First-principles data

At the r2SCAN meta-GGA level, cubic Ni2ZrSn (Fm-3m) shows an unscreened plasma energy of the conduction electrons of 3.99 eV, a lowest plasmon frequency of 16.10 eV, a solar absorptivity of the opaque material of 52 %, a visible transmittance T_vis at a film thickness of 10 nm of 26 % and an interband ε2 averaged over 800–2500 nm of 20.
According to r²SCAN+U, LaCuZnFeO6 (Pc) has a splitting between the top valence band and the next same-spin band of 0.00 eV.